Calculated properties

At the DFT-PBEsol level, interstitial oxygen in a monoclinic HfO2(010) stack between TiN(001) electrodes, enriched by 7.5 O per nm² (9.4×10¹³ cm⁻² in the outer plane of the electrode at interface 2) (remark: one site in one model; the defect moves or rebonds away from this site; includes a wider rearrangement of the stack; not checked against measurements) shows a defect formation energy at the electrode Fermi level, referenced to O2 molecules of -2.37 eV.
According to DFT (r2SCAN), Ti on Hf's site in a stack of orthorhombic Hf0.5Zr0.5O2 between TiN(111) electrodes with 5.6 more O per nm² (7.7 Å from the electrode's outer plane at interface 1, in the orthorhombic Hf0.5Zr0.5O2, at a site bonded to 7 O, 6.3×10¹³ per cm²) (remark: one site in one model; not checked against measurements) has a formation energy at the electrode's Fermi level (against hcp Ti and hcp Hf) of 0.92 eV.
According to hybrid DFT (HSE06), O interstitial in a stack of amorphous ZrO2 between two TiN(001) electrodes (within the electrode, d = 3.2 Å from interface 1, 8.6×10¹³ cm^-2) (remark: one site in one model; far spins add noise; not checked against measurements) has a defect formation energy at the electrode Fermi level, referenced to O2 molecules of 1.57 eV.
According to DFT (r2SCAN), an O vacancy in an Mo(110)–m-HfO2(010)–Mo(110) sandwich containing 5.6 surplus O atoms per nm² (interface 2, m-HfO2 side, 4.7 Å from the electrode's surface plane, site bonded to 3 Hf, 9.4×10¹³ /cm²) (remark: one site in one model; not checked against measurements) has a defect formation energy at the electrode Fermi level, referenced to O2 molecules of 6.66 eV, an E_scav(O), this site → interstitial in the electrode interior (negative = exothermic) of 5.80 eV and a ΔE for O transfer from this site to the nearest interface (negative = exothermic) of 2.67 eV.